Simulation summary

Formula	Symmetry	Case	Functional	Remark	Result	experimental value
rhombohedral AgCl6LiPb2	R3, rhombohedral	-	r²SCAN	doubtful	harmonic mean of the directional hole effective masses 6.283 m0	-
C26H18N4Ni	Cmc21	at 1.5 GPa	TM	-	harmonic mean of the directional hole effective masses 3.141 m0	-
fergusonite LuO4Ta	C2/c, monoclinic	under biaxial strain of +0.5% in the (001) plane	SOGGA11	-	harmonic mean of the directional hole effective masses 2.032 m0	-
tetragonal Mg2SSe	P-4m2, tetragonal	uniaxial strain ε = -1% along [100]	PBEsol+D3(BJ)	doubtful	harmonic mean of the directional hole effective masses 0.605 m0	-
monoclinic H4KLi3Se4	P2, monoclinic	-	r²SCAN	-	harmonic mean of the directional hole effective masses 1.128 m0	-
cubic Ba3O5Sn	P-43m, cubic	using the Ba3GeO5 cell parameters	OFR2	doubtful	harmonic mean of the directional hole effective masses 1.019 m0	-
cubic CdS	F-43m, cubic	uniaxial strain ε = +3% along [110]	optB88-vdW	-	harmonic mean of the directional hole effective masses 0.273 m0; energy relative to the unstrained structure 3.114 meV atom⁻¹; tension-positive uniaxial stress 1.261 GPa	unstrained CdS (P63mc): hole mass = 0.8 m_e (density-of-states)
hexagonal O2Si	P6_222, hexagonal	uniaxial strain ε = +1.6% along [0001]	optB88-vdW	doubtful	harmonic mean of the directional hole effective masses 2.224 m0	-
tetragonal Br2GeI2Rb2	I4/mmm, tetragonal	-	DFT-LDA	-	harmonic mean of the directional hole effective masses 0.116 m0	-
rhombohedral Al5GaInSb7	R3m, rhombohedral	-	mTASK	-	harmonic mean of the directional hole effective masses 0.243 m0	-
monoclinic C8H4N2	P2_1/c, monoclinic	-	TASK	doubtful	harmonic mean of the directional hole effective masses 2.591 m0	-
ZnSb2O6	C2/m	-	DFT-LDA	doubtful	harmonic mean of the directional hole effective masses 1.380 m0	-